a free-standing (-111) film of 6 cation layers cut from monoclinic (P21/c) HfO2, bare, doped with 1 Be for Hf and 1 O vacancy per 44 Å² cell, dopants in the outermost cation layer
functional: r2SCAN+rVV10
remark: this method missed its lab check
segregation energy from the film's middle (negative if favorable): -2.266 eV per Be